DFT results

r²SCAN predicts that C at the Σ7 (321)[-111] symmetric tilt grain boundary in fcc Ir (interstitial, 3.62 solute atoms per nm²) has a shortest C-Ir contact of 2.00 Å, a C solute Bader net charge of -0.57 e and a Δδ_n (normal expansion, relative to clean GB) of 0.24 Å.